Computed values

Crystal; Space group; Case; Theory; Remark; Result
silicon (100)-(2×1) surface with one OH group and one hydrogen atom per dimer and the groups lined up on one side of the row; -; band of the umbrella of CH3 bonded to Si (3 modes per cell) at the reacting site after the step O-H* + SiMe3(NMe2) → O-SiMe3* + HNMe2, cell area 1.2 nm²; GGA-PBEsol; the product may have lower forms; intensity-weighted centroid of the harmonic frequencies 1208 1/cm
β-Si3N4; -; H_i-Al_Si complex, charge 0, C1 symmetry, local vibrational mode: the 2nd highest of 5, a bend or wag of H across its bond to N; HSE06 at r2SCAN's lattice; -; harmonic wavenumber 1387 1/cm
α-cristobalite SiO2(101) with 4.9 single silanols per nm²; -; "band of the antisymmetric C-H stretch of CH3 bonded to N (the lower in wavenumber of 2 such; 5 modes per cell) at the reacting site after the step O-H* + HfCp(NMe2)3 → O-Hf(C5H5)(NMe2)2* + HNMe2, 1.6 nm² cell"; GGA-PBEsol; "such values missed their lab check in r2SCAN+rVV10; the product may have lower forms"; intensity-weighted centroid of the harmonic frequencies 2942 1/cm
4H-SiC; P63mc; P on C's site next to interstitial O, 4H polytype, charge -1, Cs symmetry, further mode above the host's phonon bands: the 2nd highest of 2, largest on a C with 4 Si as neighbours; r²SCAN; the structure may be metastable in r2SCAN; harmonic wavenumber 982 1/cm
monoclinic HfO2; -; H_i-Sr_Hf complex, charge -1, C1 symmetry, local vibrational mode: the 2nd highest of 2, a bend or wag of H across its bond to O; RPBE at r2SCAN's lattice; -; harmonic wavenumber 840 1/cm
hydroxylated α-Al2O3(0001) with a bridging OH density of 15.3 nm⁻²; -; band of the symmetric Si-H stretch of SiH3 bonded to O (one mode per cell) at the reacting site after the step O-H* + SiH3(NSi2H6) → O-SiH3* + disilazane, cell area 1.4 nm²; r2SCAN+rVV10; "such values missed their lab check in r2SCAN+rVV10; the product may have lower forms"; "harmonic wavenumber 2203 1/cm; fundamental frequency in the Morse oscillator model 2124 1/cm; harmonic freq. (deuterated, H → D) 1574 1/cm"